{"formula": "Na2BaSrB2O6", "sg": "Cm", "xc": "HSE06", "remark": "doubtful: it includes the strain energy of another functional's geometry", "mixing energy relative to NaBaBO3 and NaSrBO3 in the C2/m structure [meV per atom]": 4.660}